[PET-OMat-S (machine-learned potential)] CaMg2Rh6Sr3 (R3m, rhombohedral): ΔEf = -0.3 eV atom⁻¹
[PET-OMAD-S (machine-learned potential)] CMo2Si2Sr (P4/mmm, tetragonal): ΔEf = -0.3 eV atom⁻¹
[r2SCAN] TaZrMo2P4 (Pmm2): ΔEf = -0.9 eV atom⁻¹
[PBEsol] BCs3O3 (P63/m, hexagonal): ΔEf = -1.9 eV atom⁻¹
[PBEsol+D3(BJ)] Cd2MgSe2Te2Zn (Cm, monoclinic) (remark: doubtful: it includes the strain energy of another functional's geometry): ΔEf = -0.5 eV atom⁻¹
[PBEsol] NiRh2Sc (P4/mmm, tetragonal): ΔEf = -0.5 eV atom⁻¹
[r2SCAN+D3(BJ)] CdHg5S4Se2 (P1, triclinic): ΔEf = -0.4 eV atom⁻¹
[PET-MAD-S 1.6+D3(BJ) (machine-learned potential)] Ba2MgP2 (Cmc21, orthorhombic): ΔEf = -1.2 eV atom⁻¹
[SG4] CdZr4 (I4/mmm, tetragonal): ΔEf = -0.1 eV atom⁻¹
[r2SCAN+SOC] AlCuLaSi2 (I-4m2, tetragonal): ΔEf = -0.5 eV atom⁻¹
[HSE06] HfNi2Si3 (P-4m2, tetragonal): ΔEf = -0.5 eV atom⁻¹
[N12] BaPtTe (P-6m2, hexagonal): ΔEf = -1.0 eV atom⁻¹